First-principles data

clean β-Si3N4(0001) slab, surface N atom (bonded to 2 Si, and to Al of the adsorbate; 0.2 Å below the adsorbate-free surface's top heavy atom) beside intact adsorbed AlEt3, coverage 0.67 per nm² by r²SCAN+rVV10 (remark: the surface is metastable, as it has a lower form; at best metastable, as a reacted form is lower) → minimum bond distance r_min(N–Si) 1.66 Å, N-Si bond length (max) 1.75 Å, bond length between surface N and adsorbate Al 1.86 Å